{"formula": "orthorhombic (oIII, Pca2_1) ZrO2 with 3.12% of its oxygen sites left vacant without charge compensation", "case": "clamped to the polar phase's (111) plane at -2% biaxial strain, in its own lowest orientation, Zr32O62 cell", "xc": "r2SCAN+rVV10", "effective CN of Zr": 6.5, "mean bond length around Zr [Å]": 2.130, "effective CN of O": 3.4, "mean bond length around O [Å]": 2.128}